First-principles data

| Crystal | Space group | Functional | Result |
|---|---|---|---|
| monoclinic Rb2MgU2Se6 | C2/m | r²SCAN+rVV10 | mean atoms-in-molecules (AIM) charge on Rb 0.81 e; mean atoms-in-molecules (AIM) charge on Mg 1.69 e; mean atoms-in-molecules (AIM) charge on U 1.97 e; mean atoms-in-molecules (AIM) charge on Se -1.21 e |
| orthorhombic MgPtAl3 | Pnma | r2SCAN | imaginary part of the interband dielectric function at 0.5 eV 68; imaginary part of the interband dielectric function at 0.75 eV 73; imaginary part of the interband dielectric function at 1 eV 69; imaginary part of the interband dielectric function at 1.25 eV 44; imaginary part of the interband dielectric function at 1.5 eV 34; imaginary part of the interband dielectric function at 2 eV 26 |
| Zr6CBi | R-3 | r2SCAN | interband ε_2 averaged over 800–2500 nm 37 |
| hexagonal CaMg2(SO4)3 | P6_3/m | r2SCAN | ∂E_g/∂p 144 meV/GPa; calculated slope of E_g versus the natural logarithm of volume -4.57 eV; modulus of hydrostatic compression 31.6 GPa |